Calculated properties

[PW91] Fe2Co5, (100) film, about 8 Å thick ({310} on the underlying cubic axes), with Ru for the outermost Fe: electron work function = 4.58 eV
[PBEsol] Ge1 Si1 W1 (I4mm, tetragonal), (110) slab, 9.2 Å film: electron work function = 4.48 eV
[LDA] B2 FeAl, (110) slab, 6.0 Å film: electron work function = 5.02 eV
[r²SCAN] Nb1 O4 W1, (100) slab, about 11 Å thick ({110} on the underlying tetragonal axes), with Se for the outermost O: electron work function = 4.69 eV
[PBEsol] Cr2 Si6 W1 (C222, orthorhombic), (001) slab, 12.8 Å film (remark: doubtful): electron work function = 4.36 eV
[PBEsol] HfC, (001) film, about 12 Å thick, with Zr for the outermost Hf: electron work function = 4.04 eV
[PBEsol] β-Sn-type InSb, (100) slab, 14.5 Å film: electron work function = 4.33 eV [experiment: InSb (F-43m): work function 4.77 eV (300 K, photoelectric emission)]
[PBE] T′-La2CuO4 (I4/mmm, tetragonal), (100) slab, 8.0 Å film: electron work function = 4.55 eV
[PBE] Co1 Fe4 (I4/mmm, tetragonal), (001) slab, 14.3 Å film: electron work function = 3.89 eV
[RPBE] C2 Si1 (P-3m1, trigonal), (11-20) slab, 8.7 Å film: electron work function = 4.75 eV
[PBE+D3(BJ)] Ga2 S2 Te1 (I41md, tetragonal), (100) slab, 10.8 Å film (remark: doubtful: the cell's symmetry or starting geometry may have kept it from a lower structure): electron work function = 5.33 eV
[r2SCAN+SOC] TiPtSe2Te2 (P3m1), sheet, 1 layer (remark: doubtful): electron work function = 5.05 eV